{"compound": "monoclinic GaAl₂InPAs₃", "space_group": "Pm", "method": "r²SCAN-L", "energy of mixing ΔE_mix (reference states: GaAl₃PAs₃ and GaIn₃PAs₃, both in space group Pmm2) [meV/atom]": 6.691}